bismuth telluroiodide, two-dimensional (2D) nanosheet, strained +2% along both in-plane axes | DFT-r2SCAN | theoretical lowest direct band-gap energy E_dir: 2.030 eV
sulfur [P3221] | rev-vdW-DF2 | theoretical lowest direct band-gap energy E_dir: 1.921 eV
W2MoS6 [P3m1] | PBE0@PBE | theoretical lowest direct band-gap energy E_dir: 2.869 eV
zinc-blende ZnSe [F-43m] | GW (G0W0@PBE) | theoretical lowest direct band-gap energy E_dir: 2.110 eV [experimental value: band gap 2.8 eV (0 K)]
ordered K0.5Li0.5Ta0.5Nb0.5Se3 [R3] | DFT (LDA) | theoretical lowest direct band-gap energy E_dir: 0.533 eV
α-lithium aluminate, [0001] axis strained uniaxially by -0.5% | GW (G0W0@PBE) | theoretical lowest direct band-gap energy E_dir: 9.065 eV
wurtzite AlP [P63mc] | PBE0 | theoretical lowest direct band-gap energy E_dir: 3.946 eV [experimental value: AlP (phase not stated): smallest direct gap 3.62 eV (77 K)]
SnPbSSe, two-dimensional (2D) nanosheet, strained +0.75% along both in-plane axes | PW91 | theoretical lowest direct band-gap energy E_dir: 1.383 eV